Simulation summary

Compound, Space group, System, Theory, Remark, Result
Pb4SnSTe4, No. 8, -, DFT (PBEsol), doubtful, hole mass (harmonic mean over directions) 0.088 m_e
Sr3Si2As4, No. 15, "(001) facet, film thickness 9.3 Å", r2SCAN meta-GGA, -, ionization potential 4.27 eV
MgMnPd6, No. 107, "(100) facet, film thickness 9.7 Å", AM05, -, net magnetic moment 0.59 μB per atom
Ti2NbMo5, I4/mmm, -, LDA (VWN), -, density of states within about 0.4 eV of the Fermi level 1.038 states/eV per atom
Cr3Al, No. 223, "In incorporated on the Al sublattice, doped with 12.5% indium", SCAN, -, density of states within about 0.4 eV of the Fermi level 0.664 states/eV per atom
Sr4AuN2I, No. 166, "neutral Sr-site vacancy (site 2 of 2), supercell size: 32 atoms", HISS, doubtful, calculated widest gap near the Fermi level 0.547 eV
Sc2SbBi, No. 57, -, MACE-MPA-0 (machine-learned potential), -, volume 27.0 Å³ per atom
NaPbIrH6, No. 216, -, MACE-MPA-0 (machine-learned potential), -, volume 11.8 Å³ per atom
Pb2Sn2SeTe3, No. 12, -, HSE06 hybrid DFT, doubtful, mean electron effective mass 0.13 electron masses
Hf2Pt3S7Se3, No. 8, "nanosheet, 1-layer-thick film", r2SCAN+D3(BJ), -, hole mass (harmonic mean over directions) 0.257 m_e
Ca2PdAl3, No. 166, "Ge incorporated on the Al sublattice, 1 of 12 replaced", HSE06 hybrid DFT, -, substitution energy -0.23 eV
MoSn2, No. 140, "Ge incorporated on the Sn sublattice, 1 of 16 replaced", DFT-LDA, -, substitution energy 0.13 eV